First-principles data

According to r²SCAN on HSE06 geometries, the Si_Al–S_N complex in Al1 N1 (charge +1, spin 1/2, about Cs symmetry, nucleus: N with 1 Si at 1.78 Å and 3 Al at 1.93 Å, 1.78 Å from the atom with the most spin) (remark: in a test radical the isotropic part was over 25% off the all-electron value) has an isotropic ¹⁴N hyperfine coupling a of 29.0 MHz and an axial ¹⁴N hyperfine coupling b (A∥ = a + 2b) of 1.99 MHz. At the HSE06 level, the Li_Ga–F_N complex in Ga1 N1 (charge +1, spin 1/2, about Cs symmetry, nucleus: N with 3 Ga at 1.94 to 1.95 Å and 1 Li at 2.37 Å, with the most spin) shows an isotropic ¹⁴N hyperfine coupling a of 27.5 MHz, an axial ¹⁴N hyperfine coupling b (A∥ = a + 2b) of 35.8 MHz, a quadrupole coupling eQVzz/h of ¹⁴N of 4.38 MHz, a field-gradient asymmetry η of 0.04, a net spin on the atom (in its Voronoi cell) of 0.772 electrons and a net s spin on the atom (in its PAW sphere) of 0.020 electrons.